First-principles data

Task: estimate the r²SCAN result for Sc3RhC4 (Immm).
Answer: ρ<sub>calc</sub> 5.12 g/cc, cohesive energy per atom 6.61 eV atom⁻¹ and N(E<sub>F</sub>) 0.305 per eV per atom

Task: estimate the r²SCAN result for TiCoH<sub>3</sub> (Cmcm, No. 63).
Answer: maximum magnetic moment on an individual atom 1.00 μ_B, magnetisation μ<sub>0M</sub> 0.00 T, unsigned degree of spin polarisation at E<sub>F</sub> 0.0 % and magnetic energy difference ΔE = E<sub>other</sub> − E<sub>FM</sub> (lowest-energy other order) -27.7 meV per magnetic atom

Q: What does PBEsol, for the best-conducting or the mean polarisation give for TlTe<sub>2</sub> (P-3m1, No. 164) (wavelength: 532, thickness: 10)?
A: The lowest plasmon energy for the electric field along the most conductive direction or averaged over directions is 14.00 eV.

Q: What does r²SCAN+D4 give for beta-platinous iodide (P2<sub>1</sub>/c, No. 14)?
A: The ρ<sub>calc</sub> is 7.48 g/cc.
Experiment gives it a density of 7.65 g/cm³.